DFT (r2SCAN) gives YRu2RhB (P4/mmm) a mean interband ε″ (800–2500 nm) of 26. DFT (r2SCAN) predicts that AuCu3Sc2 (P4mm) has a mean interband ε″ (800–2500 nm) of 14. DFT (r2SCAN) gives Zr5GaS8 (C2/m) a mean interband ε″ (800–2500 nm) of 20. DFT (r2SCAN) gives Cu3Ag2Au3 (Immm) a mean interband ε″ (800–2500 nm) of 21.